{"compound": "freestanding ZrO₂ membrane with (001) faces and 2 cation layers, derived from the polar oIII polymorph (Pca2_1)", "system": "1 by 2 cell, polar axis c, positive face gains and negative face loses 1 O²⁻ per 53 Å² cell, face names follow the film's polarization when cut", "method": "one-shot HSE06 on r²SCAN+rVV10 orbitals and geometries", "remark": "not checked against measurements; the film left that phase as it relaxed, and what it became depends on the search; rough, as the bare film leaves this phase", "(E − E_bare)/N for N charge pairs placed on the film's surfaces [eV]": -0.925}
{"compound": "a free-standing (001) film of 6 cation layers cut from tetragonal (P42/nmc) Hf0.5Zr0.5O2", "system": "indexed on a 3.6 × 3.6 × 5.2 Å cell, Hf and Zr in alternate planes, with 1 × (O replaced by 2 F) on each face per 26 Å² cell", "method": "LDA on r²SCAN+rVV10 geometries", "remark": "not checked against measurements; the film left that phase as it relaxed, and what it became depends on the search; the bare film is only metastable", "E_sub per substitution of 2 F for one O on the pristine slab, using HF and producing H₂O (negative when energetically favoured) [eV]": -3.114}
{"compound": "a free-standing (010) film of 6 cation layers cut from polar orthorhombic (Pca21) HfO2", "system": "polar axis c, with 1 × (O added as a peroxide) on each face per 26 Å² cell", "method": "r²SCAN on r²SCAN+rVV10 geometries", "remark": "not checked against measurements; the bare film is only metastable", "surface peroxide formation energy E_f per extra O atom (bare slab reference, O₂ reservoir, negative if favorable) [eV]": 0.073}
{"compound": "wurtzite AlN (0001) slab model (space group P63mc, 6 cation layers, no substrate)", "system": "2 H⁺ on the negative surface balanced by as many NH₂⁻ on the positive surface, adsorbed in a 33 Å² (2×2) cell", "method": "PBEsol on r²SCAN+rVV10 geometries", "remark": "not checked against measurements; unsure, as the film's gap is nearly or fully closed in r2SCAN+rVV10; includes the effect of the field from its faces' net charge; the bare film is only metastable", "reaction energy relative to the bare film per pair of charges added to the surfaces, with uptake of NH₃ (negative if favorable) [eV]": -4.880}
{"compound": "free-standing 4-cation-layer film of hexagonal P-3m1 La₂O₃ with (10-10) faces", "system": "indexed with a = 3.9 Å, b = 3.9 Å, c = 6.1 Å, (2×1) slab, each surface with 2 adsorbed H₂O per 48 Å²", "method": "r²SCAN on r²SCAN+rVV10 geometries", "remark": "the same calculation in r2SCAN+rVV10 missed its lab check; the bare film is only metastable", "total-energy change on adsorption per H₂O added to the pristine slab (negative if stabilizing) [eV]": -2.179}